Calculated properties

HSE06 + Boltzmann transport with a constant mean free path predicts that LaMgGa [#189] (crystal structure from r2SCAN) (remark: the same calculation in r2SCAN missed its lab check; its Fermi surface is small, so slight doping could change this greatly; so anisotropic that a polycrystal's value can lie far from the mean) has an ordinary weak-field Hall coefficient at 295 K (negative if electron-like) (field along a) of -151 ×10⁻¹⁰ m³/C, an ordinary weak-field Hall coefficient at 295 K (negative if electron-like) (field along c) of 205 ×10⁻¹⁰ m³/C and an ordinary weak-field Hall coefficient at 295 K (negative if electron-like) (averaged over directions) of -32.6 ×10⁻¹⁰ m³/C. binary-encounter-Bethe (BEB) theory on Hartree-Fock orbitals with an ωB97M-V threshold gives gaseous c-C4H7F (name: fluorocyclobutane) (remark: not checked against measurements) a total electron-impact ionization cross section at 12 eV of 0.152 Å², a total electron-impact ionization cross section at 15 eV of 0.897 Å², a total electron-impact ionization cross section at 20 eV of 2.81 Å², a total electron-impact ionization cross section at 30 eV of 6.19 Å², a total electron-impact ionization cross section at 50 eV of 9.38 Å² and a total electron-impact ionization cross section at 70 eV of 10.3 Å². HSE06 (relaxed in HSE06) gives F on O's site in amorphous In-Ga oxide (In:Ga = 3:1) (at an O site originally bonded to Ga at 1.82 Å, In at 2.23 Å, In at 2.24 Å, Fermi level at the conduction band minimum, against ½F2 and ½O2) (remark: a learned potential made the glass; not checked against measurements; one site in one model) a formation energy (charge +1) of -1.04 eV and a formation energy (charge -1) of 1.86 eV. harmonic transition-state theory on optB88-vdW//rev-vdW-DF2 predicts that the reaction Ru(EtCp)(dmpd)* → Ru(CH3C(CH)CHC(CH2)CH3)(EtCp)* + H* on Ru(0001) precovered with 10.1 H per nm² (1.59 nm² cell, dmpd: 2,4-dimethylpentadienyl) (remark: the same calculation in rev-vdW-DF2 missed its lab check on clean surfaces' barriers; the search may have missed a lower arrangement of the layer; any barrier to entering the layer is left out; may be too fast, as any rise to the separated fragments isn't counted) has a log10 of the reaction probability per collision from the gas (300 °C, if the layer doesn't block it) of 0.0. rev-vdW-DF2//r2SCAN+rVV10 predicts that iPrOH adsorbed on amorphous Al2O3 with 7.2 OH per nm² (undissociated, 0.90 molecules/nm²) (remark: not checked against measurements; one small patch, and a learned potential made the glass; the surface is metastable, as it has a lower form) has an adsorption energy (negative if bound) of -1.11 eV. HSE06//r2SCAN+rVV10 predicts that the clean (110) surface of rutile-phase TiO2 following HCl adsorption to a coverage of 0.9 molecules/nm² (A = 1.15 nm² per surface cell) (remark: sensitive to the slab's thickness) has a shift of the vacuum level from the unmodified surface (against the potential deep in the slab) of 0.15 eV. HSE06 on r2SCAN geometries predicts that an O atom (bonded to 1 In and 3 Ga; 2.63 Å from the defect) at an O vacancy (charge +2; the missing O was bonded to 1 In, 1 Ga and 1 Zn; nearest metals Ga at 2.1 Å, Zn at 2.1 Å, In at 2.5 Å, Ga at 3.0 Å and Zn at 3.4 Å) in InGaZnO4 (amorphous) (remark: such values missed their lab check; a learned potential made the glass) has a quadrupole coupling C_Q of ¹⁷O of -2.88 MHz. ωB97M-V//PBE0-D3(BJ) predicts that the gas-phase reaction Ir(mmp)3 → Ir(mmp)2 + mmp (mmp: 1-methoxy-2-methyl-2-propoxo) (remark: not checked against measurements) has a bond dissociation enthalpy at 298 K of 243.1 kJ/mol, a Gibbs energy of reaction at 298 K and 1 bar of 172 kJ/mol, a Gibbs energy of reaction at 500 K and 1 bar of 123 kJ/mol and a Gibbs energy of reaction at 700 K and 1 bar of 75 kJ/mol. GGA-PBEsol predicts that monoclinic (P21/c) ZrO2 with Al on 6.25% of the cation sites, Ga on 6.25% of the cation sites and compensating vacancies on 3.12% of the O sites (stress-free, one quasi-random Zr28Al2Ga2O62 cell) has a mean static permittivity (at fixed strain) of 19.6, a lowest principal static permittivity (at fixed strain) of 17.1, a middle principal static permittivity (at fixed strain) of 20.0 and a highest principal static permittivity (at fixed strain) of 21.7. HSE gives CaNi2Ge2 [#139] (crystal structure from r2SCAN) a ballistic conductance per area (across the (001) plane) of 0.671 ×10¹⁵ S/m², a ballistic conductance per area (across the (100) plane) of 0.800 ×10¹⁵ S/m², a ballistic conductance per area (across the (110) plane) of 0.775 ×10¹⁵ S/m², a ballistic conductance per area (across the (101) plane) of 0.806 ×10¹⁵ S/m² and a ballistic conductance per area (across the (111) plane) of 0.784 ×10¹⁵ S/m². ωB97M-V//ωB97X-D3(BJ) predicts that the gas-phase dissociation BH(NMe2)2⁺ → B(NMe2)2⁺ + H (remark: not checked against measurements) has a dissociation energy at 0 K of 1.66 eV. r2SCAN+rVV10 predicts that the reaction Hf-O + H2O → Hf-OH + H-O of one molecule with one Hf-O bond in amorphous phase of HfSiO4 (one bond chosen for a low-lying TS, d(Hf–O) = 2.1 Å, ∠Hf–O–Hf = 97° and 108° from this bond, 5 O on the attacked Hf, 3 Hf on the leaving O) (remark: this method missed its lab check on reaction energies; a learned potential made the glass; the search is unsure in glasses with a metal; the attacked bond doesn't fully break) has a free energy of reaction (each gas at 1 bar, 25 °C) of -0.37 eV, a free energy of reaction (each gas at 1 bar, 400 °C) of 0.21 eV and a free energy of reaction (each gas at 1 bar, 900 °C) of 0.94 eV.